Computed values

r2SCAN+rVV10 run on a free-standing (100) film of 6 cation layers cut from antipolar orthorhombic (Pbca) ZrO2, indexed on a 10.1 × 5.3 × 5.1 Å cell, at +3% biaxial strain, bare (remark: this method missed its lab check; it may have no barrier to the lower form; only metastable) finished: cation layer 1–2 spacing change vs. bulk (layer 1 at surface, avg. of both sides) = -2.3 %, cation layer 2–3 spacing change vs. bulk (layer 1 at surface, avg. of both sides) = 0.1 %, cation layer 3–4 spacing change vs. bulk (layer 1 at surface, avg. of both sides) = -0.3 %
r2SCAN+rVV10 run on a free-standing (001) film of 6 cation layers cut from tetragonal (P42/nmc) Hf0.5Zr0.5O2, indexed on a 3.6 × 3.6 × 5.2 Å cell, Hf and Zr in alternate planes, at -3% biaxial strain, bare (remark: this method missed its lab check) finished: cation layer 1–2 spacing change vs. bulk (layer 1 at surface, avg. of both sides) = 2.0 %, cation layer 2–3 spacing change vs. bulk (layer 1 at surface, avg. of both sides) = 0.8 %, cation layer 3–4 spacing change vs. bulk (layer 1 at surface, avg. of both sides) = 0.5 %
r2SCAN+rVV10 run on free-standing (001) slab of nonpolar orthorhombic (Pbcn) HfO2 with 4 cation layers, indices defined for lattice constants 4.9, 5.7, 5.2 Å, nothing adsorbed (remark: this method missed its lab check) finished: cation layer 1–2 spacing change vs. bulk (layer 1 at surface, avg. of both sides) = -2.0 %, cation layer 2–3 spacing change vs. bulk (layer 1 at surface, avg. of both sides) = 1.8 %